Simulation summary

With DFT (r2SCAN), we obtain for Pd6Au5Al [Cmmm] a ρλ product along the least favorable axis of 13.9 ×10⁻¹⁶ Ω m². Calculations on Rh<sub>4</sub>Zn<sub>2</sub>AlSn [P4/mmm, tetragonal] with DFT (r2SCAN) yield a bare intraband plasma frequency ħω_p of 4.81 eV, a lowest-energy plasmon of 18.88 eV, a solar absorptance of an opaque sample of 46 %, a visible transmittance T<sub>vis</sub> at a film thickness of 10 nm of 24 %, a width of the photon-energy range with hyperbolic dispersion of 0.00 eV and a mean imaginary dielectric constant ε₂ due to interband transitions at wavelengths of 800 to 2500 nm of 19.